Simulation summary

At the r2SCAN level, CuAl [P4/nmm] shows a magnitude of e²qQ/h at the Al site of 5.34 MHz and a highest ν_NQR(Al) of 1.60 MHz.
According to r2SCAN+rVV10, Y4AlTeSe2 [P2/m] has a bulk modulus K of 68 GPa.
According to r2SCAN, La3AuGeS7 [P63] has an electron density-of-states effective mass of 1.7 mₑ, an effective DOS N_c (T = 300 K) of 5.8e+19 per cm³, an energy of the next conduction band above the lowest one of 0.28 eV, an effective hole mass of 1.1 mₑ, a density of states effective mass of holes of 4.5 mₑ and a VB effective density of states at 300 K of 2.4e+20 per cm³.
According to r2SCAN, MgAu6In [Amm2] has a density of states at the Fermi energy including spin-orbit interaction of 0.30 per eV per atom.
According to r2SCAN, Mg6IrPd5 [Cmmm] has an interband ε_2 at 0.5 eV of 70, an interband ε_2 at 0.75 eV of 34, an interband ε_2 at 1 eV of 22, an interband ε_2 at 1.25 eV of 17, an interband ε_2 at 1.5 eV of 15 and an interband ε_2 at 2 eV of 14.
At the r2SCAN level, Ca5Si2As6 [Pbam] shows a minimum Si–As interatomic distance of 2.32 Å and a minimum Ca–As interatomic distance of 2.91 Å.
According to r2SCAN+rVV10, C22H23ClN2O3 [P1] has a ∂E_g/∂p of -18.4 meV/GPa, a calculated band gap volume deformation potential of 0.22 eV, a calculated volume deformation potential of the minimum direct band gap of -0.16 eV and a K of 12.2 GPa.
At the r2SCAN level, FeNi15Cu4 [P4/mmm] shows a total magnetic moment per atom of 0.61 μB per atom.